compound  space group  system  theory  remark  result  expt.
Ba8AuIn2  C2/m  (001) facet, 15.1 Å thick layer  PET-OMAD-S (machine-learned potential)  -  E_surf 0.36 J m-2  -
In6Al7  R-3m  (10-11) surface, 9.5 Å film  HISS  doubtful: it includes the strain energy of another functional's geometry  E_surf 0.61 J m-2  -
RhCu2Al4  Cmmm  Fe on the Cu site (FeCu), substitution level 1/8  DFT-PBEsol  -  cell parameter a 6.000 Å; unit cell dimension b 8.113 Å; lattice parameter c 4.054 Å; ⟨d⟩ from the doped site to its 12 NNs 2.613 Å; relative change in volume per atom -0.523 %  -
Ga3Al2P5  C2  (100) surface, 4.3 Å film  HISS  -  calculated band gap 1.57 eV  -
CdHg2Mg2S4Se  Imm2  -  DFT (LDA)  -  near-Fermi-level density of states (DOS, window half-width ≈ 0.4 eV) 0.232 states/eV per atom  -
MgAu2F8  C2/m  -  HSE06+D3  -  avg. interlayer spacing 5.362 Å  -
CaSnCd2O4  Pmm2  -  DFT-PBEsol  -  static relative permittivity 12.4  -
NiAu2  -  (001) film, with a thickness of about 13 Å  PBEsol+DMFT  -  largest paramagnetic-state d-shell local moment at long times 0.473 Bohr magnetons; largest instantaneous d-shell moment m_inst 1.018 Bohr magnetons; ratio of the quasiparticle effective mass to the band mass 2.768  -
ZrAuGa  Pnma  (001) facet, 11.8 Å thick layer  hybrid DFT (HSE06)  -  near-Fermi-level density of states (DOS, window half-width ≈ 0.2 eV) 0.630 states/eV per atom  -
Ti3FeIr2  P4/mmm  -  vdW-DF  doubtful: it includes the strain energy of another functional's geometry  enthalpy of formation -0.71 eV/atom  -
Pt2Co3Ni2Al7  P2/m  -  TPSS  doubtful: it includes the strain energy of another functional's geometry  energy relative to the composition-weighted average of Pt2Ni5Al7 and Pt2Co5Al7 in their P2/m forms 10.18 meV/atom  -
KCeSe4  P4/nbm  (100) surface, 12.5 Å film  DFT-PBEsol  -  E_surf 0.55 J m-2  -
Ni5Ga6  Immm  -  SevenNet-0 (machine-learned potential)  -  B0 143 GPa  -
NaCuMnSe2  Cm  As on the Se site (AsSe) (next to 1 Cu and 3 Mn), substitution level 1/12  r2SCAN+rVV10  doubtful: the moment doesn't fit the electron count, so bands are partly filled on this k-mesh  net μ_spin per cell 0.557 Bohr magnetons; largest atomic spin magnetic moment 4.268 Bohr magnetons  -
Y2IrIn  P4/mmm  Hg on the In site (HgIn), substitution level 1/8  MS0  doubtful: it includes the strain energy of another functional's geometry  substitution energy -0.16 eV  -
Hf2Ge  I4/mcm  Zr on the Hf site (ZrHf), substitution level 1/16  DFT (r2SCAN)  -  substitution energy -0.13 eV  -
full-Heusler HfNi2Sn  -  -  DFT (r2SCAN)  -  calculated band gap 0.00 eV  band gap 0 eV (Heusler, a metal, no gap)
Al5P2As2Sb  Cm  (010) surface, 4.0 Å film  WC  doubtful: it includes the strain energy of another functional's geometry  E_surf 0.69 J m-2  -
MgMnAu2  P4/mmm  (110) surface, 6.8 Å film  DFT (r2SCAN)  doubtful  degree of spin polarisation around EF -32.29 %  -
K2P2O5F2  C2/c  neutral vacancy on the K sublattice (VK), 44-site supercell  DFT (r2SCAN)  -  net μ_spin per cell 1 Bohr magnetons; largest atomic spin magnetic moment 0.107 Bohr magnetons  -
Ge2ZrTiO6  R3m  Li on the Ge site (LiGe) (site 2 of 2), substitution level 1/6  hybrid DFT (HSE06)  -  substitution energy -0.58 eV  -
MgRh2  P63/mmc  (10-10) facet, 8.8 Å thick layer  r2SCAN+rVV10  -  E_surf 1.94 J m-2  -
Ti5Ni3  P4/mmm  -  optB86b-vdW  -  near-Fermi-level density of states (DOS, window half-width ≈ 0.4 eV) 1.094 states/eV per atom  -
Ta2W3S10  Cm  -  r2SCAN-L  doubtful: it includes the strain energy of another functional's geometry  enthalpy of formation -1.01 eV/atom  -